DFT results

We ran r2SCAN on Au2Cu3 in R-3m and found that its calculated bandgap is 0.00 eV.

When the (110) surface of InGaNAs in Pmc21 (13.2 Å film) is calculated with HSE06, the calculated bandgap is 1.06 eV.

We ran HSE06 on the (110) face of InRu$_{3}$Nb$_{2}$ in No. 123 (6.7 Å slab) and found that its calculated bandgap is 0.00 eV.

When Au$_{3}$YCa$_{2}$ in No. 65 is calculated with HSE06, the calculated bandgap is 0.00 eV.

We ran r2SCAN on GaV$_{2}$ in No. 69 and found that its calculated bandgap is 0.00 eV.

We ran vdW-DF2 on the (010) face of BiCuSrS$_{3}$ in No. 11 (5.9 Å slab) and found that its calculated bandgap is 0.67 eV.

We ran LDA on an ultrathin sheet of NbWTe4 in No. 8 (2-layer slab) and found that its calculated bandgap is 0.00 eV.

When the (11$\bar{2}$0) face of Cd$_{3}$BeS$_{2}$Te$_{2}$ in No. 160 (10.5 Å slab) is calculated with HSE12, the calculated bandgap is 2.42 eV.